First-principles data

Crystal, Symmetry, System, Theory, Remark, Result
monoclinic zirconium oxide, -, "point defect Cr_Zr, charge -1, spin 3/2, about C1 symmetry, nucleus: O with 1 Cr at 2.05 Å and 2 Zr at 2.06 to 2.14 Å, 2.05 Å from the atom with the most spin", r²SCAN on HSE06 geometries, in a test radical the isotropic part was over 25% off the all-electron value, isotropic ¹⁷O hyperfine coupling a 1.60 MHz; axial ¹⁷O hyperfine coupling b (A∥ = a + 2b) 1.12 MHz
theta-aluminium oxide, "C2/m, #12", "Hf_Al–Mg_Al, charge +1, spin 1/2, on the Al site with 6 O at a mean 1.93 Å and the Al site with 6 O at a mean 1.93 Å, about C1 symmetry, nucleus: O with 2 Al at 1.83 to 1.96 Å and 1 Mg at 2.08 Å, with the most spin", HSE06, "HSE06, which gave the structure, may spread the hole too far", isotropic ¹⁷O hyperfine coupling a -49.6 MHz; axial ¹⁷O hyperfine coupling b (A∥ = a + 2b) -119 MHz; quadrupole coupling eQVzz/h of ¹⁷O -13.6 MHz; field-gradient asymmetry η 0.34; net spin on the atom (in its Voronoi cell) 0.788 electrons; net s spin on the atom (in its PAW sphere) 0.012 electrons
rutile TiO2, P42/mnm, "Ru on Ti's site, charge -1, spin 1/2, about D2h symmetry, nucleus: O with 2 Ti at 1.86 to 1.94 Å and 1 Ru at 2.05 Å, 2.05 Å from the atom with the most spin, mean of 4 alike", PBEsol on HSE06 geometries, -, isotropic ¹⁷O hyperfine coupling a -0.46 MHz; axial ¹⁷O hyperfine coupling b (A∥ = a + 2b) -3.56 MHz; quadrupole coupling eQVzz/h of ¹⁷O -3.49 MHz; net spin on the atom (in its Voronoi cell) 0.021 electrons
HfO2, Pca21, "Sc on Hf's site next to a vacancy of O, charge +2, spin 1/2, on the O site with 3 Hf at a mean 2.10 Å, about C1 symmetry, nucleus: O with 4 Hf at 2.14 to 2.21 Å, 2.69 Å from the atom with the most spin", DD-PBE0 on HSE06 geometries, the electron may be partly the host's own, isotropic ¹⁷O hyperfine coupling a -2.21 MHz; axial ¹⁷O hyperfine coupling b (A∥ = a + 2b) -4.06 MHz; quadrupole coupling eQVzz/h of ¹⁷O -1.79 MHz; net spin on the atom (in its Voronoi cell) 0.020 electrons
HZO, "Pc, #7", "La_Zr–Va_O, polar orthorhombic phase, Hf and Zr in alternate (001) planes, charge 0, spin 1/2, on the O site with 1 Hf and 2 Zr at a mean 2.11 Å, about C1 symmetry, nucleus: O with 2 Hf at 2.05 to 2.13 Å and 1 Zr at 2.17 Å, 2.13 Å from the atom with the most spin", HSE06, -, isotropic ¹⁷O hyperfine coupling a -7.42 MHz; axial ¹⁷O hyperfine coupling b (A∥ = a + 2b) -1.68 MHz; quadrupole coupling eQVzz/h of ¹⁷O 2.34 MHz; field-gradient asymmetry η 0.56; net spin on the atom (in its Voronoi cell) 0.034 electrons; net s spin on the atom (in its PAW sphere) 0.001 electrons
cubic Y2O3, Ia-3, "Zr on Y's site next to interstitial O, charge 0, spin 1/2, on the Y site with 6 O at a mean 2.28 Å, about C1 symmetry, nucleus: O with 1 Zr at 2.15 Å and 3 Y at 2.22 to 2.34 Å, 2.51 Å from the atom with the most spin", HSE06, this charge is never the stable one, isotropic ¹⁷O hyperfine coupling a -3.77 MHz; axial ¹⁷O hyperfine coupling b (A∥ = a + 2b) -3.46 MHz; quadrupole coupling eQVzz/h of ¹⁷O -1.77 MHz; field-gradient asymmetry η 0.89; net spin on the atom (in its Voronoi cell) 0.017 electrons; net s spin on the atom (in its PAW sphere) 0.001 electrons
HfSiO4, I41/amd, "F on O's site next to P on Si's site, charge -1, spin 1/2, about C1 symmetry, nucleus: O with 1 P at 1.78 Å and 2 Hf at 2.04 to 2.08 Å, 1.78 Å from the atom with the most spin", PBEsol on HSE06 geometries, this charge is never the stable one, isotropic ¹⁷O hyperfine coupling a -109 MHz; axial ¹⁷O hyperfine coupling b (A∥ = a + 2b) -17.6 MHz; net spin on the atom (in its Voronoi cell) 0.122 electrons
cubic magnesia, "Fm-3m, #225", "N_O–Na_Mg, charge +1, spin 1/2, about Cs symmetry, nucleus: O with 6 Mg at 2.09 to 2.17 Å, 2.7 Å from the atom with the most spin, mean of 2 alike", PBEsol on HSE06 geometries, this charge is never the stable one, isotropic ¹⁷O hyperfine coupling a -2.89 MHz; axial ¹⁷O hyperfine coupling b (A∥ = a + 2b) -6.31 MHz; net spin on the atom (in its Voronoi cell) 0.038 electrons
α-quartz silicon dioxide, -, "S_O–F_i, charge 0, spin 1/2, about C1 symmetry, nucleus: O with 2 Si at 1.61 to 1.62 Å, 3.19 Å from the atom with the most spin", r²SCAN on HSE06 geometries, in a test radical the isotropic part was over 25% off the all-electron value, isotropic ¹⁷O hyperfine coupling a -7.03 MHz; axial ¹⁷O hyperfine coupling b (A∥ = a + 2b) -1.78 MHz
tetragonal SrTiO3, I4/mcm, "Ru on Ti's site, charge 0, spin 1, about C1 symmetry, nucleus: O with 1 Ru at 1.90 Å, 1 Ti at 2.07 Å and 3 Sr at 2.65 to 2.77 Å, 1.9 Å from the atom with the most spin", r²SCAN on HSE06 geometries, some of the distortion may be the host's own; in a test radical the isotropic part was over 25% off the all-electron value, isotropic ¹⁷O hyperfine coupling a -12.5 MHz; axial ¹⁷O hyperfine coupling b (A∥ = a + 2b) 8.09 MHz
A-type lanthanum(III) oxide, -, "N_O–N_O, charge +3, spin 1/2, on the O site with 4 La at a mean 2.39 Å and the O site with 4 La at a mean 2.39 Å, about Ci symmetry, nucleus: O with 4 La at 2.37 to 2.45 Å, 2.86 Å from the atom with the most spin, mean of 2 alike", PBEsol on HSE06 geometries, -, isotropic ¹⁷O hyperfine coupling a -2.45 MHz; axial ¹⁷O hyperfine coupling b (A∥ = a + 2b) -2.01 MHz; quadrupole coupling eQVzz/h of ¹⁷O -0.53 MHz; net spin on the atom (in its Voronoi cell) 0.014 electrons
monoclinic gallia, -, "Fe_Ga–Mg_Ga, charge +1, spin 3/2, on the Ga site with 6 O at a mean 2.00 Å and the Ga site with 6 O at a mean 2.00 Å, about C1 symmetry, nucleus: O with 1 Fe at 1.75 Å, 1 Ga at 1.92 Å and 1 Mg at 2.17 Å, 1.75 Å from the atom with the most spin", PBEsol on HSE06 geometries, the ground state is unsure, isotropic ¹⁷O hyperfine coupling a -6.32 MHz; axial ¹⁷O hyperfine coupling b (A∥ = a + 2b) 8.57 MHz; quadrupole coupling eQVzz/h of ¹⁷O -5.21 MHz; net spin on the atom (in its Voronoi cell) 0.268 electrons
zircon (ZrSiO4), -, "P_Si–Va_O, charge 0, spin 1/2, about Cs symmetry, nucleus: O with 1 Si at 1.63 Å and 2 Zr at 2.12 to 2.28 Å, 5.77 Å from the atom with the most spin", HSE06, -, isotropic ¹⁷O hyperfine coupling a -11.7 MHz; axial ¹⁷O hyperfine coupling b (A∥ = a + 2b) -0.65 MHz; quadrupole coupling eQVzz/h of ¹⁷O -2.99 MHz; field-gradient asymmetry η 0.76; net spin on the atom (in its Voronoi cell) 0.007 electrons; net s spin on the atom (in its PAW sphere) 0.001 electrons
zincite (zinc(II) oxide), -, "point defect Rh_Zn, charge +2, spin 1/2, about Cs symmetry, nucleus: O with 3 Zn at 2.02 to 2.03 Å and 1 Rh at 2.05 Å, 2.05 Å from the atom with the most spin", PBEsol on HSE06 geometries, -, isotropic ¹⁷O hyperfine coupling a -1.05 MHz; axial ¹⁷O hyperfine coupling b (A∥ = a + 2b) -1.96 MHz; quadrupole coupling eQVzz/h of ¹⁷O -3.82 MHz; net spin on the atom (in its Voronoi cell) 0.006 electrons
rutile germanium oxide, "P4_2/mnm, #136", "point defect Mo_Ge, charge 0, spin 1, about D2h symmetry, nucleus: O with 2 Ge at 1.86 to 1.88 Å and 1 Mo at 1.99 Å, 1.99 Å from the atom with the most spin, mean of 4 alike", HSE06, -, isotropic ¹⁷O hyperfine coupling a 1.69 MHz; axial ¹⁷O hyperfine coupling b (A∥ = a + 2b) -2.30 MHz; quadrupole coupling eQVzz/h of ¹⁷O 5.83 MHz; field-gradient asymmetry η 0.85; net spin on the atom (in its Voronoi cell) 0.066 electrons; net p spin on the atom (in its PAW sphere) 0.018 electrons